At the HSE06@PBE level, a (11$\bar{2}$0)-oriented surface of GaAlN$_2$ (gallium aluminum nitride) [P3m1] (slab thickness = 6.3 Å) shows an electron affinity of 3.23 eV.
At the GGA-PBEsol level, half-Heusler TiPdSn [F-43m] shows a volume of 19.2 Å³ per atom.
At the r2SCAN meta-GGA level, a Ga substitutional on Cd in cadmium thiochromite [I4$_1$/amd] (1 out of 4) shows a lattice constant a of 7.234 Å, a lattice constant c of 10.26 Å, a mean distance from the doped site to its 4 nearest neighbours of 2.331 Å and a change in volume per atom of -1.311 %.
According to GGA-PBE, neutral Ta on the Ru site (next to 2 Nb and 6 Ti) in intermetallic Ti$_4$TaNbRu$_6$ [I4mm] (24-atom cell, μ$_i$ = μ$_i$(pure element)) has a formation energy of 0.76 eV.